Computed values

At the r2SCAN level, the V<sub>Co</sub>[0] defect in Nb<sub>20</sub>Co<sub>3</sub>Pt<sub>6</sub>Al (space group Pm, monoclinic) (Co-rich regime) shows an energy of formation of 2.20 eV.
At the r2SCAN level, the Va<sub>Fe</sub>[0] defect in Heusler Fe<sub>2</sub>VSi (Fe-rich regime) shows an energy of formation of 0.86 eV.
According to r2SCAN+rVV10, the V<sub>Mg</sub>[0] defect in Mg<sub>2</sub>NiN<sub>2</sub> (space group R-3m, rhombohedral) (Mg-rich regime) has an energy of formation of 5.66 eV.
According to r2SCAN, the V<sub>O</sub>[0] defect in SnMo<sub>2</sub>O<sub>8</sub> (space group P-3m1, trigonal) (O-rich regime) has an energy of formation of 4.13 eV.
According to r2SCAN, a neutral O vacancy in MgBAsO5 (space group P21/c) (O-rich) has an energy of formation of 3.60 eV.
At the r2SCAN level, the V<sub>O</sub>[0] defect in orthorhombic SrHfO<sub>3</sub> (space group Pnma, orthorhombic) (O-rich regime) shows an energy of formation of 7.16 eV.
At the r2SCAN level, the V<sub>Cu</sub>[0] defect in Cs<sub>10</sub>AgCu<sub>4</sub>Nb<sub>4</sub>SbTe<sub>20</sub> (space group C2, monoclinic) (Cu-rich regime) shows an energy of formation of 1.21 eV.
According to r2SCAN+rVV10, the V<sub>Te</sub>[0] defect in RuTeS (space group Pbca, orthorhombic) (Te-rich regime) has an energy of formation of 3.93 eV.
At the r2SCAN level, a neutral Si vacancy in Cs2BeSiH6 (space group P3m1) (Si-rich) shows an energy of formation of 0.60 eV.
According to r2SCAN, the V<sub>Mg</sub>[0] defect in Mg<sub>2</sub>Si<sub>2</sub>As<sub>3</sub>P (space group C2, monoclinic) (Mg-rich regime) has an energy of formation of 3.81 eV.
According to r2SCAN, the V<sub>O</sub>[0] defect in Ba<sub>2</sub>Ta<sub>15</sub>O<sub>32</sub> (space group R-3, rhombohedral) (O-rich regime) has an energy of formation of 6.00 eV.
At the r2SCAN level, the V<sub>O</sub>[0] defect in wolframite-type GaTaO<sub>4</sub> (O-rich regime) shows an energy of formation of 5.71 eV.
According to r2SCAN, a neutral Cu vacancy in Ti4CuAu3 (space group P4mm) (Cu-rich) has an energy of formation of 1.08 eV.
At the r2SCAN+rVV10 level, the V<sub>S</sub>[0] defect in Ba<sub>6</sub>Cd<sub>2</sub>As<sub>2</sub>S<sub>5</sub> (space group R-3m, rhombohedral) (S-rich regime) shows an energy of formation of 4.94 eV.
At the r2SCAN level, the V<sub>O</sub>[0] defect in Cu<sub>3</sub>Ti<sub>3</sub>O<sub>8</sub> (space group P4<sub>3</sub>32, cubic) (O-rich regime) shows an energy of formation of 3.45 eV.
At the r2SCANh level, the V<sub>S</sub>[0] defect in Li<sub>2</sub>Mo<sub>3</sub>S<sub>4</sub> (space group P1, triclinic) (S-rich regime) shows an energy of formation of 3.98 eV.